Computed values

Formula & Symmetry & System & Theory & Remark & Result \\
\hline
LaNiGa2 & Cmmm & (131) surface & PET-MAD, on structures that it relaxed and DFT didn't & on (131), nearest to Ga and La & activation energy for dissociative chemisorption of NH$_3$(g) (ML potential energies and geometries) 0.09 eV; MLIP activation barrier E$_a$ for dissociation of adsorbed NH$_3$ at MLIP-optimized geometries 1.00 eV; E$_{TS}$ for NH$_3$ dissociation (relaxed and evaluated with an ML potential) 0.09 eV; MLIP energy of adjacent coadsorbed NH$_3$ fragments (MLIP-relaxed structures) -0.68 eV \\
LaNi$_3$Zn$_2$ & P6/mmm & (10$\bar{1}$0)-oriented surface & PET-MAD (on structures that it relaxed, not DFT) & - & activation energy for dissociative chemisorption of NH$_3$(g) (ML potential energies and geometries) 0.00 eV; MLIP activation barrier E$_a$ for dissociation of adsorbed NH$_3$ at MLIP-optimized geometries 0.35 eV \\